First-principles data

| Compound | Symmetry | System | Theory | E_surf [J/m^2] |
|---|---|---|---|---|
| CaWN₂ | P6₃/mmc, #194 | (101̄0) surface plane | r2SCAN | 2.15 |
| orthorhombic WP | - | (210) surface plane | r2SCAN | 1.77 |
| Ag₃NbS₄ | P4̄3m, #215 | (100) surface plane | r2SCAN | 0.34 |
| YCoGe₂ | Cmcm, #63 | (110) surface plane, no spin | r2SCAN | 1.29 |
| Ti₂WRu₅B₂ | P4/mbm, #127 | (210) surface plane | r2SCAN | 3.04 |
| CsYCdSe3 | Cmcm | (130) surface | r2SCAN+rVV10 | 0.43 |
| Hf4Ru7As6 | Im-3m | (110) surface | r2SCAN | 1.75 |
| Ta₄NbWRe₄ | I4/mmm, #139 | (101) surface plane | r2SCAN | 3.48 |
| MgBe₂N₂ | P3̄m1, #164 | (0001) surface plane | r2SCAN | 1.46 |
| TaTe₂I₂ | C2/m, #12 | (112̄) surface plane | r2SCAN+rVV10 | 0.17 |
| Ir₂Ge₅ | C2/c, #15 | (201̄) surface plane | r2SCAN | 0.96 |
| NaGdSi2N4 | I-4 | (102) surface | r2SCAN | 1.84 |